Simulation summary

| Formula | System | Functional | Remark | Energy barrier for permeation from the gas phase to the highest saddle point on the most favourable path through the glass [eV] | Overall diffusion barrier along the optimal minimum-energy path (MEP) through the glass, referenced to the lowest-energy site [eV] | Zero-point vibrational energy correction to the permeation barrier height [eV] |
|---|---|---|---|---|---|---|
| SiO₂ (amorphous, densified) | one CH4 molecule, bottleneck geometry for a single cell: centre to nearest atom of the empty glass 1.84 Å, ring composition 7 Si and 7 O, shortest guest–glass separation H···O 1.99 Å | r²SCAN+rVV10 | not checked against measurements; the glass is a bond-switching model | 3.42 | 3.02 | 0.21 |